Computed values

compound	space group	functional	remark	alloy formation enthalpy from the P4/mmm parent compounds Ca₂LaAlN and Ca₂LaGaN [meV atom⁻¹]
Ca₆La₃AlGa₂N₃	C2/m	SG4	doubtful: it includes the strain energy of another functional's geometry	0.387